Simulation summary

Q: What does HSE06 give for La2YO3 (P-3m1) (+1.2% biaxial strain in the (0001) plane)?
A: The average DOS within approximately ±0.2 eV of the Fermi level is 0.398 states/eV per atom, the E(ε) − E(0) is 1.935 meV atom⁻¹ and the direction-averaged in-plane stress σip (positive for tension) is 1.927 GPa.

Q: What does PBEsol give for rhombohedral Au2Cd3 (R-3m)?
A: The average DOS within approximately ±0.2 eV of the Fermi level is 0.295 states/eV per atom.